Task: estimate the r²SCAN result for TiVSi2 [Pmc21].
Answer: density of states within about 0.2 eV of the Fermi level 0.613 states/eV per atom

Q: What does TM give for PtAgCu2 [Fm-3m]?
A: The density of states within about 0.2 eV of the Fermi level is 0.293 states/eV per atom and the mean Fermi velocity is 8.159 10⁵ m/s.

Q: What does HSE give for tetragonal W4Ag [I4/m] (remark: doubtful: the average over energy may be far from the value at the Fermi level itself, and can even change the other way)?
A: The density of states within about 0.2 eV of the Fermi level is 0.554 states/eV per atom.

Task: estimate the GFN1-xTB (tight binding) result for orthorhombic molybdenum trisulphide (MoS3) [Imma].
Answer: density of states within about 0.2 eV of the Fermi level 0.522 states/eV per atom

Task: estimate the r²SCAN result for rhombohedral ordered In0.6Ga0.4Sb [R3m].
Answer: density of states within about 0.2 eV of the Fermi level 0.027 states/eV per atom

Task: estimate the GGA-PBEsol result for Au2GeSe3 [Imm2].
Answer: density of states within about 0.2 eV of the Fermi level 0.288 states/eV per atom

Task: estimate the GGA-PBEsol result for rhombohedral LaSc2N [R-3m] (constrained to the YSc2N lattice).
Answer: density of states within about 0.2 eV of the Fermi level 1.130 states/eV per atom, mean Fermi velocity 2.664 10⁵ m/s, Drude plasma energy (mean over directions) 4.318 eV, Drude plasma energy (in the basal plane) 4.867 eV, Drude plasma energy (along c) 2.928 eV and resistivity times mean free path, ρλ (mean over directions) 10.00 10⁻¹⁶ Ω m²

Q: What does r²SCAN give for trigonal SnCSi [P3m1]?
A: The density of states within about 0.2 eV of the Fermi level is 0.314 states/eV per atom.

Task: estimate the HISS+SOC result for InSnO2 [R-3m].
Answer: density of states within about 0.2 eV of the Fermi level 0.107 states/eV per atom

Q: What does WC give for tetragonal MgZr2Rh [P4mm]?
A: The density of states within about 0.2 eV of the Fermi level is 0.522 states/eV per atom and the mean Fermi velocity is 3.876 10⁵ m/s.

Task: estimate the optB86b-vdW result for tetragonal NbWC [P4/nmm].
Answer: density of states within about 0.2 eV of the Fermi level 0.496 states/eV per atom

Q: What does WC give for TiMoRu3Ni3 [P4mm]?
A: The density of states within about 0.2 eV of the Fermi level is 0.782 states/eV per atom.

Q: What does WC give for cubic Ti6PtSn [Pm-3]?
A: The density of states within about 0.2 eV of the Fermi level is 1.137 states/eV per atom.

Q: What does r²SCAN give for tetragonal Pt2NiGa [P4/mmm] (applied [001]–[100] shear of +4.5%)?
A: The density of states within about 0.2 eV of the Fermi level is 0.460 states/eV per atom, the mean Fermi velocity is 3.709 10⁵ m/s, the spin polarisation near the Fermi level is -51.73 %, the largest spin moment on one atom is 0.712 μB, the energy relative to the unstrained cell is 8.788 meV/atom and the shear stress is 4.539 GPa.

Q: What does r²SCAN give for trigonal In2AlP2Sb [P3m1]?
A: The density of states within about 0.2 eV of the Fermi level is 0.025 states/eV per atom.

Task: estimate the r2SCAN-L result for Ni3ZnC [Pm-3m] (-0.8% biaxial strain in the (001) plane).
Answer: density of states within about 0.2 eV of the Fermi level 0.946 states/eV per atom, energy relative to the unstrained cell 1.817 meV/atom and mean in-plane stress, positive in tension -3.175 GPa

Task: estimate the GGA-PBEsol result for In2Al3N2Sb3 [R3m].
Answer: density of states within about 0.2 eV of the Fermi level 0.300 states/eV per atom

Q: What does SG4 give for rhombohedral CoPtNiSi3 [R3m]?
A: The density of states within about 0.2 eV of the Fermi level is 0.515 states/eV per atom.

Q: What does GGA-PBEsol give for tetragonal MoNi2Ga [P4/mmm] (constrained to the MoNi2Al lattice)?
A: The density of states within about 0.2 eV of the Fermi level is 0.858 states/eV per atom, the Drude plasma energy (mean over directions) is 5.837 eV, the Drude plasma energy (in the basal plane) is 6.148 eV, the Drude plasma energy (along c) is 5.159 eV, the resistivity times mean free path, ρλ (mean over directions) is 6.912 10⁻¹⁶ Ω m² and the resistivity times mean free path, ρλ (in the basal plane) is 6.069 10⁻¹⁶ Ω m².

Q: What does r²SCAN give for tetragonal Sc2TiNbGe2 [P-4m2]?
A: The density of states within about 0.2 eV of the Fermi level is 0.738 states/eV per atom.

Q: What does r²SCAN give for cubic ZrNbV4 [F-43m]?
A: The density of states within about 0.2 eV of the Fermi level is 1.789 states/eV per atom, the Drude plasma energy (mean over directions) is 3.676 eV and the resistivity times mean free path, ρλ (mean over directions) is 8.160 10⁻¹⁶ Ω m².

Task: estimate the rev-vdW-DF2 result for trigonal ordered W0.5Mo0.5SiC2 [P3m1].
Answer: density of states within about 0.2 eV of the Fermi level 0.396 states/eV per atom

Q: What does HSE give for tetragonal FeCoNi2 [P4/mmm] (-2% (001) biaxial strain)?
A: The density of states within about 0.2 eV of the Fermi level is 0.315 states/eV per atom, the spin polarisation near the Fermi level is -46.77 %, the largest spin moment on one atom is 3.339 μB, the energy relative to the unstrained cell is 6.041 meV/atom and the mean in-plane stress, positive in tension is -4.476 GPa.

Q: What does LDA give for hexagonal Ta2Al [P6_3/mmc]?
A: The density of states within about 0.2 eV of the Fermi level is 0.652 states/eV per atom.

Q: What does HSE give for Gd2N [R-3m]?
A: The density of states within about 0.2 eV of the Fermi level is 0.457 states/eV per atom, the spin polarisation near the Fermi level is 22.20 % and the largest spin moment on one atom is 7.172 μB.

Task: estimate the AM05 result for orthorhombic BaScMg [Imma].
Answer: density of states within about 0.2 eV of the Fermi level 1.677 states/eV per atom

Q: What does vdW-DF-C09 give for tetragonal Ti4Mo [I4/m]?
A: The density of states within about 0.2 eV of the Fermi level is 1.567 states/eV per atom.

Task: estimate the mBEEF result for rhombohedral Ti2ZnN [R-3m].
Answer: density of states within about 0.2 eV of the Fermi level 0.601 states/eV per atom and mean Fermi velocity 3.078 10⁵ m/s

Task: estimate the LDA+SOC result for hexagonal titanium arsenide (TiAs) [P-6m2].
Answer: density of states within about 0.2 eV of the Fermi level 1.185 states/eV per atom, largest spin moment on one atom 0.410 μB and largest orbital moment on one atom, in size 0.013 μB

Q: What does HSE give for rhombohedral Cu2Zn3 [R-3m]?
A: The density of states within about 0.2 eV of the Fermi level is 0.184 states/eV per atom.

Task: estimate the LDA result for hexagonal MgZrAg [P6_3/mmc].
Answer: density of states within about 0.2 eV of the Fermi level 0.547 states/eV per atom

Q: What does LDA give for TiPdGe [P-62m] (+2.4% biaxial strain in the (0001) plane)?
A: The density of states within about 0.2 eV of the Fermi level is 0.441 states/eV per atom, the energy relative to the unstrained cell is 7.997 meV/atom and the mean in-plane stress, positive in tension is 3.525 GPa.